First-principles data

| Crystal | Space group | Theory | Shear modulus [GPa] | Young's modulus [GPa] | Poisson ratio | Density [g/cm³] | Hydrostatic bulk modulus [GPa] | Universal anisotropy index |
|---|---|---|---|---|---|---|---|---|
| calcium platinum aluminum germanide CaPt2AlGe | P4/nmm | r2SCAN | 18.8 | 53.3 | 0.42 | 9.51 | 107 | 17 |
| ErRh2B2C | I4/mmm | r2SCAN | 51.7 | 144 | 0.39 | 9.30 | 218 | 3.2 |
| GaBa2SbS5 | Pnma | r2SCAN+rVV10 | 19.8 | 49.7 | 0.26 | 4.31 | 33.6 | 0.58 |
| KYP2O7 (potassium yttrium pyrophosphate) | P21/c | r2SCAN | 23.0 | 56.4 | 0.23 | 2.92 | 33.1 | 2.7 |
| intermetallic VZn | Cmme | r2SCAN | 67.2 | 175 | 0.30 | 7.16 | 145 | 1.3 |
| intermetallic Ba3Mg | P4/mmm | r2SCAN | 7.3 | 17.9 | 0.22 | 3.27 | 10.7 | 0.18 |
| magnesium iron vanadium oxide Mg6FeVO8 | Cmmm | r2SCAN+U | 103 | 258 | 0.25 | 4.13 | 171 | 0.68 |
| cesium potassium indium bromide Cs2KInBr6 | P21/c | r2SCAN+rVV10 | 5.1 | 13.9 | 0.37 | 4.02 | 18.0 | 2.8 |
| Zr10WSb5 | I422 | r2SCAN | 57.7 | 149 | 0.29 | 8.02 | 118 | 0.46 |
| holmium rhodium carbide Ho8Rh5C12 | C2/m | r2SCAN | 65.3 | 167 | 0.28 | 9.21 | 120 | 0.47 |
| intermetallic TiNb2Mo | Immm | r2SCAN | 50.3 | 138 | 0.37 | 8.02 | 172 | 1.7 |
| zirconium titanium molybdenum oxide ZrTiMoO6 | Pc | r2SCAN+U | 100 | 262 | 0.30 | 5.25 | 221 | 1.6 |